DFT results

ZnGeSe2, two-dimensional crystal, on the lattice of CdGeSe2; PBEsol (remark: doubtful); CBM depth below vacuum 5.25 eV
InF3 (Pm-3m), -3% biaxial strain in the (110) plane; MACE-MPA-0+D3(BJ) (machine-learned potential); E_strain 12.76 meV per atom; ⟨σ_∥⟩ (tension positive) -3.917 GPa
Mo3W (#10), +3% uniaxial strain along [100]; PBEsol; cell volume per atom 15.6 Å³/atom
YCuCl4 (#10); PET-OMAD-S+D3(BJ) (machine-learned potential); cell volume per atom 22.0 Å³/atom